HSE gives a C vacancy near the interface of SiO2 on 4H-SiC(11-20) (0.8 Å into the 4H-SiC from interface 2, at a site bonded to 1 O + 3 Si) (remark: one site in one model; not converged with the cell's size; a charge may be bound only by the small cell; an unsure charge correction; this method missed its lab check) a Franck–Condon level for -3 → -4 above the valence band top of 4H-SiC of 3.50 eV, a lattice relaxation energy following the vertical -3 → -4 transition of 0.37 eV, a Franck–Condon level for -4 → -3 above the valence band top of 4H-SiC of 2.51 eV, a lattice relaxation energy following the vertical -4 → -3 transition of 0.62 eV and a configuration coordinate displacement ΔQ for the -3/-4 transition of 1.9 amu^½ Å.